Computed values

Ga substituting for Si near the Si3N4/Al0.25Ga0.75N interfaces on both polar faces, 3.7 Å into the amorphous Si3N4 from interface 2, the N face, (000-1), of Al0.25Ga0.75N against Si3N4, at a site bonded to 4 N, Fermi level at the VBM of Al0.25Ga0.75N, against α-Ga and Si by HISS (remark: one site in one model; a hybrid's energy for a metal is a doubtful reference; not checked against measurements) -> formation energy of the defect with charge q = -1 3.18 eV